Crystal	Case	Theory	Remark	Energy of the activated complex relative to the reactant in the gas phase [eV]
the reaction CH3CH(CH3)OH* → CH3C(CH3)OH* + H* on Mo(110) precovered with 10.7 F per nm²	1.12 nm² cell	rev-vdW-DF2	this method missed its lab check on clean surfaces' barriers; the layer has a lower arrangement that the search missed; the barrier may be too high, as the path starts above the reactants' lowest state; the barrier may be too low, as DFT didn't follow the whole path; any barrier to entering the layer is left out	0.13
the reaction Ni(tmeda)Cl2* → Ni(tmeda)Cl* + Cl* on Al/Ni-terminated NiAl(110) precovered with 7.3 CH3 per nm²	1.64 nm² cell, tmeda: tetramethylethylenediamine	RPBE//rev-vdW-DF2	any barrier to entering the layer is left out; only an estimate, as no saddle converged; may be bound too weakly, as this method favours another spin	1.16
reaction Rh(acac)(cod)* → Rh(cod)* + acac* on Rh(111) precovered with 15.9 Zn per nm²	1.57 nm² cell, acac: acetylacetonate, cod: 1,5-cyclooctadiene	RPBE//rev-vdW-DF2	-	1.62
reaction Mo(C6H6)2* → Mo(cyclo[CCHCHCHCHCH])(C6H6)* + H* on Si-terminated tetragonal MoSi2(112) precovered with 6.1 Cl per nm²	slab area 1.65 × 10⁻¹⁴ cm² per cell	RPBE//rev-vdW-DF2	the surface itself rearranges; the layer rearranges into a higher form than its reference, and a lower one may exist; the search may have missed a lower arrangement of the layer; may include a further rebuilding of the surface; any barrier to entering the layer is left out; only an estimate, as no saddle converged	2.56